Computed values

Crystal	Symmetry	Method	Remark	Relative energy vs. the P-42m polymorph [meV atom⁻¹]
magnesium aluminum selenide MgAl2Se4	#121	LDA	doubtful: it includes the strain energy of another functional's geometry	-0.44
ZnAl2Te4	I-4	SCAN	doubtful: it includes the strain energy of another functional's geometry	-8.18